Within r²SCAN, K_La in trigonal SrLaCu2Sb2 in #164 (on 1 of 4 sublattice sites) is found to have a lattice constant a of 4.476 Å, a lattice constant c of 8.887 Å, a mean distance from the doped site to its 12 nearest neighbours of 3.371 Å and a change in volume per atom of 0.848 %. monoclinic Ag2Al in #15 was studied in r²SCAN, where its lattice constant a equals 8.474 Å, its lattice constant b equals 5.016 Å, its lattice constant c equals 5.472 Å, its density equals 8.163 g/cm³, its mean distance to the nearest neighbour equals 2.793 Å and its β of the conventional cell equals 121.9 °. Measurements on Ag2Al (Mg type (hP2), P63/mmc) find a density of 8.12 g/cm³. Within r²SCAN, a free-standing 2D crystal of WMoSeTe3 is found to have a lattice constant a of 3.496 Å, a lattice constant b of 6.057 Å and a height between the outermost atoms of 3.663 Å. Within r²SCAN, Zn substituting for Sn in Rh3Sn in Pm-3m (11.1% Zn) is found to have a lattice constant a of 3.910 Å, a mean distance from the doped site to its 12 nearest neighbours of 2.724 Å and a change in volume per atom of -1.003 %. monoclinic CdGa2Se2Te2 in #5 was studied in HSE06, where its lattice constant a equals 8.394 Å, its lattice constant b equals 11.29 Å and its lattice constant c equals 5.987 Å. A (11-20)-oriented film of RbTeF6 (slab thickness of about 8 Å, surface indexed in the ordered cell) was studied in PBEsol, where its lattice constant a equals 5.291 Å, its lattice constant b equals 6.968 Å, its mean distance to the nearest neighbour equals 2.116 Å and its height between the outermost atoms equals 6.896 Å. Sn_Ga in cubic LiIrGa2 in #225 (on 1 of 16 sublattice sites) was studied in PBEsol, where its lattice constant a equals 6.054 Å, its mean distance from the doped site to its 8 nearest neighbours equals 2.687 Å and its change in volume per atom equals 1.835 %. TaCo4Al3 in I4/mmm was studied in r²SCAN, where its lattice constant a equals 4.101 Å, its lattice constant c equals 11.60 Å, its density equals 8.467 g/cm³, its mean distance to the nearest neighbour equals 2.494 Å and its shortest distance between two atoms equals 2.483 Å.